Calculated properties

Calculations on ⅔ H + ⅓ I on Si(111) at −2.3% strain with LDA (remark: counted from the hydrogen-terminated face) yield a surface stress increment of 0.140 N/m.